[GGA-PBEsol] γ-Nb4N3 (space group I4/mmm), Zn substituting for Nb (5-fold site), 1 in 20: ΔE_sub = 2.38 eV
[PET-OMat-S (machine-learned potential)] Zr₄FeCo (space group I422), Mo_Zr, on 1 of 16 sublattice sites: ΔE_sub = 0.61 eV
[r²SCAN] MoAl₄ (space group Cm), Pt_Mo (10-fold site), on 1 of 6 sublattice sites: ΔE_sub = -0.91 eV
[r²SCAN] CoTeBr (space group Cm), I_Te, on 1 of 12 sublattice sites (remark: doubtful: it includes the strain energy of another functional's geometry): ΔE_sub = 0.22 eV
[BEEF-vdW] LuH3 (space group P-3c1), Hf substituting for Lu, 1 in 6: ΔE_sub = 1.26 eV
[GGA-PBEsol] metallic rhodium, Mn_Rh, on 1 of 27 sublattice sites: ΔE_sub = -0.51 eV
[DFT-LDA] In₂GaAs₂Sb (space group P1), Sn_Ga (next to 3 As and 1 Sb), on 1 of 6 sublattice sites (remark: doubtful: it includes the strain energy of another functional's geometry): ΔE_sub = 0.77 eV
[GGA-PBEsol] ordered NbAs₀.₂₅P₀.₇₅ (space group Pm), Se_As (site 2 of 2), on 1 of 4 sublattice sites: ΔE_sub = -0.31 eV
[PET-OMAD-S (machine-learned potential)] TiTaAl₄ (space group I4̄m2), Ga_Al (next to 8 Al and 4 Ti), on 1 of 16 sublattice sites: ΔE_sub = -0.12 eV
[SCAN+rVV10] Ga₃Al₃B₂P₈ (space group R3m), N_P (site 1 of 8), on 1 of 24 sublattice sites (remark: doubtful: it includes the strain energy of another functional's geometry): ΔE_sub = -0.13 eV
[GGA-PBEsol] Cd₅ZnS₄Te₂ (space group P3m1), P_Te (site 2 of 2), on 1 of 8 sublattice sites: ΔE_sub = 0.79 eV
[r²SCAN] MgBi₂O₆ (space group P4₂/mnm), Cr_Bi, on 1 of 8 sublattice sites (remark: doubtful): ΔE_sub = -2.25 eV